At the r2SCAN level, SrAu6Zn (P4/mmm) (remark: elastically unstable) shows a density of 13.3 g/cm^3.
At the r2SCAN+rVV10 level, Ca3GdSb3 (Cc) shows an absolute local spin moment on Gd including SOC of 7.05 μB.
According to r2SCAN+rVV10 shifted to the HSE06 gap, monoclinic C10H8Hg2N6S4 (C2/c) has a lowest photon energy with direct absorption coefficient α_dir ≥ 1 μm⁻¹ of 4.01 eV, a calculated absorption onset relative to the band gap of 0.11 eV, a lowest photon energy with direct absorption coefficient α_dir ≥ 10 μm⁻¹ of 4.16 eV, a direct absorption coefficient at 589 nm of 0.00 per μm and a limiting efficiency of a 0.5-micrometre-thick solar cell based on the direct absorption spectrum of 0.0 %.
At the r2SCAN level, rhombohedral Y8CAs3S3 (R-3m) shows an average Bader charge of Y of 1.67 e, an average Bader charge of C of -2.36 e, an average Bader charge of As of -2.00 e and an average Bader charge of S of -1.67 e.
According to r2SCAN+rVV10, orthorhombic CdZnTeSe (I212121) has an average Bader volume per Cd atom of 23.0 Å^3, an average Bader volume per Zn atom of 15.8 Å^3, an average Bader volume per Te atom of 40.3 Å^3 and an average Bader volume per Se atom of 33.3 Å^3.
According to r2SCAN, rhombohedral Ca3YRhO6 (R-3c) has a K/μ of 2.20, a compressional wave velocity of 6.48 km s⁻¹, a transverse wave speed cT of 3.45 km s⁻¹, a Debye sound velocity vD of 3.85 km s⁻¹, a Debye temperature of 492 K and a minimum lattice thermal conductivity κ_min of 1.4 W m⁻¹ K⁻¹.
At the r2SCAN level, monoclinic Hf3CoTe (P21/m) shows a DOS(EF) of 0.77 per eV per atom.
At the r2SCAN level, BaSb2O6 (Fddd) shows a Sb–O nearest-neighbor distance of 1.99 angstrom and a Ba–O nearest-neighbor distance of 2.60 angstrom.
According to r2SCAN, LuNiSi3 (Cmmm) has a DOS(EF) of 0.23 per eV per atom.
At the r2SCAN level, tetragonal ZrGa2Al (I-4m2) shows an interband ε2 at 0.5 eV of 17, an interband ε2 at 0.75 eV of 14, an interband ε2 at 1 eV of 14, an interband ε2 at 1.25 eV of 12, an interband ε2 at 1.5 eV of 18 and an interband ε2 at 2 eV of 17.
According to r2SCAN, Ba2InReO6 (Fm-3m) has an absorption cross section per unit volume of a small sphere in water from 400 to 700 nm of 0.35 μm²/μm³ and an absorption cross section per unit volume of a small sphere in water from 700 to 1350 nm of 0.56 μm²/μm³.
At the r2SCAN level, VWCoIr (Pmmm) shows a perceptual lightness L* of 83, a color coordinate a* of -1, a CIELAB yellow-blue coordinate b* of 1 and a C*ab of 1.